Computed values

## baddeleyite-type hafnium dioxide, S_O-S_O associate, charge -1, spin 1/2, on the O site with 3 Hf at a mean 2.08 Å and the O site with 3 Hf at a mean 2.08 Å, about C1 symmetry, nucleus: Hf with 7 O at 2.04 to 2.20 Å, 4.02 Å from the atom with the most spin
DD-PBE0 on HSE06 geometries results
remark: hardly checked against measurements for such a metal; the orbital term is left out, and may be large; the isotropic part lacks core polarization
Hf-177 isotropic HFCC: 33.6 MHz
axial part (A∥ − A_iso)/2 of the ¹⁷⁷Hf hyperfine tensor: -0.85 MHz